DFT results

With HSE06 on r²SCAN geometries, we obtain for an O atom (bonded to 1 In, 1 Ga and 1 Zn; 2.84 Å from the defect) at an O vacancy (charge 0; the missing O was bonded to 1 Ga and 2 Zn; nearest metals Zn at 1.6 Å, Ga at 1.7 Å, Zn at 1.8 Å, Zn at 2.7 Å and Zn at 3.3 Å) in InGaZnO$_4$ with an amorphous structure (remark: such values missed their lab check; a learned potential made the glass) a ¹⁷O C_Q of 3.17 MHz.